Simulation summary

Task: estimate the r²SCAN result for Ta2ZnC (space group P63/mmc, hexagonal).
Answer: volume 14.2 Å³ per atom

Q: What does r²SCAN give for the (111) surface of ErGa3 (space group Pm-3m)?
A: The surface formation energy is 0.95 J/m².

Task: estimate the r²SCAN result for the (1 1 0) facet of PmCu2BS4 (space group Ama2, orthorhombic) (remark: perhaps lowered by a distortion).
Answer: surface formation energy 0.62 J/m²

Q: What does HSE06 give for hafnium tungstate (HfW2O8) (space group C2/m, monoclinic)?
A: The magnetic moment is 0.00 μB/atom.

Q: What does r²SCAN give for the (3 1 1) facet of NbReTe (space group F-43m, cubic) (remark: may be polar)?
A: The surface formation energy is 1.94 J/m².

Task: estimate the Boltzmann transport in two models of scattering (r2SCAN's bands fitted to HSE06's, with spin-orbit coupling) result for antimony triselenide (Sb2Se3) (space group P-3m1, trigonal) (temperature: 600, bands: hse06, doping: 19).
Answer: two-signed Seebeck coefficient S (T = 600 K) 0.0 μV/K

Q: What does r2SCAN+U give for MnSnO3 (space group Pnma)?
A: The incompressibility is 182 GPa.
When it is measured, the bulk modulus is 196 GPa (perovskite, high-pressure phase, extrapolated to zero pressure, diamond-anvil powder XRD).

Task: estimate the r²SCAN result for Hf3ZrC2 (space group R-3m, rhombohedral).
Answer: ρ 10.88 g/cm³, energy relative to competing phases 45 meV per atom, cohesive energy 7.44 eV per atom and total DOS at the Fermi energy 0.56 per eV per atom

Task: estimate the r²SCAN result for Ca2Mg2Zn15 (space group R-3m, rhombohedral).
Answer: magnetic moment 0.00 μB/atom

Task: estimate the r²SCAN result for palladium hydride (PdH) (space group Pbam, orthorhombic).
Answer: ΔHf -0.08 eV per atom

Task: estimate the a fit to the RPA's screening (on r2SCAN's bands) result for Cs2Te2S (space group P21).
Answer: range-separation parameter 1.11 Å⁻¹

Task: estimate the r²SCAN result for Dy3GaSn4 (space group P-6, hexagonal) (remark: 4f levels left out).
Answer: calculated E_gap 0.00 eV

Task: estimate the perturbation theory (r2SCAN) result for Ag3Sn2Ge3P6 (space group I-43m, cubic) (temperature: 900, bands: hse06, carriers: electrons, doping: 19).
Answer: ion-clamped dielectric constant passed to AMSET 20.7

Task: estimate the r2SCAN+rVV10 result for Tl2SrTiSe4 (space group P21212).
Answer: magnetic moment 0.00 μB/atom

Task: estimate the HSE06 result for Li2YScGe2 (space group P-4m2, tetragonal) (temperature: 300).
Answer: largest principal value of the lattice thermal conductivity tensor at 300 K (HSE06, phonon BTE) 10.13 W m⁻¹ K⁻¹, κL,avg (300 K, isotopically pure, BTE, HSE06) 9.74 W m⁻¹ K⁻¹, proportion of heat-carrying phonon scattering due to 4-phonon interactions at 300 K (Peierls-Boltzmann equation, HSE06 hybrid functional) 10.5 %, κ-weighted median phonon MFP (HSE06, BTE, 300 K) 80.5 nm, lattice thermal conductivity along the a axis at 300 K from the Boltzmann transport equation with HSE06 10.13 W m⁻¹ K⁻¹ and κ_lat along the b axis at 300 K from the phonon Boltzmann equation in HSE06 10.13 W m⁻¹ K⁻¹

Task: estimate the r²SCAN result for the (010) surface of Os8Al4Ge3Si6 (space group Cc).
Answer: work function 4.76 eV